Computed values

Formula & System & Functional & Remark & Result \\
\hline
amorphous phase of In-Ga-Zn-O with 1:3:2 cation stoichiometry & O atom (neighbours Ga at 1.86 Å (which has 4 O), Ga at 1.92 Å (5 O), In at 2.13 Å (5 O)), defect-free, melt-quenched sample 7, broadened by 1 eV, energy scale aligned to the experimental peak of ZnO & r2SCAN with a full core hole & not checked against measurements; a learned potential made the glass & O K-edge XANES peak height (absolute cross section, peak 1 of 2) 1.71 Mb; σ_peak (O K-edge, 2nd of 2 peaks) 0.34 Mb \\
a-Ga-Zn-O (cation ratio Ga:Zn = 2:1) & O atom (of a hydroxyl; neighbours Ga at 1.85 Å (which has 4 O), Ga at 2.09 Å (5 O); H at 0.987 Å; 0.99 Å from the defect) at interstitial H (charge +1; as a hydroxyl; nearest metals Ga at 2.3 Å, Ga at 2.4 Å, Ga at 2.6 Å, Zn at 2.6 Å and Zn at 3.0 Å), 1 eV broadening, energies calibrated against the measured ZnO peak & r2SCAN with half a core hole & not checked against measurements; a learned potential made the glass & O K-edge XANES peak height (absolute cross section, peak 1 of 2) 0.61 Mb; σ_peak (O K-edge, 2nd of 2 peaks) 1.57 Mb \\
amorphous In-Ga oxide (In:Ga = 1:1) & O atom (neighbours Ga at 1.86 Å (which has 4 O), Ga at 1.90 Å (5 O), In at 2.10 Å (6 O)), defect-free, quenched sample 7, 1 eV broadening, energy scale calibrated to ZnO's measured peak & r2SCAN with half a core hole & not checked against measurements; a learned potential made the glass & O K-edge XANES peak height (absolute cross section, peak 1 of 2) 0.92 Mb; σ_peak (O K-edge, 2nd of 2 peaks) 1.34 Mb \\
amorphous phase of In-Ga-Zn-O with 5:1:6 cation stoichiometry & O atom (neighbours In at 2.11 Å (which has 5 O), In at 2.16 Å (5 O), In at 2.19 Å (6 O), Zn at 2.19 Å (5 O)), defect-free, melt-quenched sample 5, broadened by 1 eV, energy scale aligned to the experimental peak of ZnO & r2SCAN with a full core hole & not checked against measurements; a learned potential made the glass & O K-edge XANES peak height (absolute cross section, peak 1 of 2) 1.32 Mb; σ_peak (O K-edge, 2nd of 2 peaks) 0.70 Mb \\
a-In-Ga-O (cation ratio In:Ga = 2:1) & O atom (neighbours Ga at 1.91 Å (which has 6 O), Ga at 1.93 Å (5 O), In at 2.16 Å (5 O)), defect-free, melt-quenched sample 2, broadened by 1 eV, energy scale aligned to the experimental peak of ZnO & r2SCAN with a full core hole & not checked against measurements; a learned potential made the glass & O K-edge XANES peak height (absolute cross section, peak 1 of 2) 0.90 Mb; σ_peak (O K-edge, 2nd of 2 peaks) 1.07 Mb \\
amorphous form of Ga2O3 & O atom (neighbours Ga at 1.86 Å (which has 4 O), Ga at 1.92 Å (5 O), Ga at 1.98 Å (6 O)), defect-free, melt-quenched sample 8, broadened by 1 eV, energy scale aligned to the experimental peak of ZnO & LAK with a full core hole on r2SCAN geometries & not checked against measurements; a learned potential made the glass & O K-edge XANES peak height (absolute cross section, peak 1 of 2) 1.24 Mb; σ_peak (O K-edge, 2nd of 2 peaks) 0.87 Mb \\
amorphous In-Ga oxide (In:Ga = 3:1) & O atom (neighbours Ga at 1.90 Å (which has 6 O), In at 2.11 Å (5 O), In at 2.18 Å (6 O)), defect-free, quenched sample 7, 1 eV broadening, energy scale calibrated to ZnO's measured peak & r2SCAN with half a core hole & not checked against measurements; a learned potential made the glass & O K-edge XANES peak height (absolute cross section, peak 1 of 3) 0.82 Mb; σ_peak (O K-edge, 2nd of 3 peaks) 0.93 Mb; oxygen K-edge X-ray absorption cross section at peak 3 of 3 0.96 Mb \\
low-density a-InGaZnO4 (ρ = 5.53 g/cm³) & O atom (of a hydroxyl; neighbours Zn at 2.05 Å (which has 4 O), In at 2.16 Å (6 O), In at 2.57 Å (6 O); H at 0.968 Å; 0.97 Å from the defect) at interstitial H (charge +1; as a hydroxyl; nearest metals Zn at 2.4 Å, In at 2.6 Å, In at 2.7 Å, Ga at 2.9 Å and In at 3.4 Å), 1 eV broadening, energies calibrated against the measured ZnO peak & LAK with a full core hole on r2SCAN geometries & not checked against measurements; a learned potential made the glass; includes a lasting rearrangement of the glass & O K-edge XANES peak height (absolute cross section, peak 1 of 3) 1.33 Mb; σ_peak (O K-edge, 2nd of 3 peaks) 0.77 Mb; oxygen K-edge X-ray absorption cross section at peak 3 of 3 0.64 Mb \\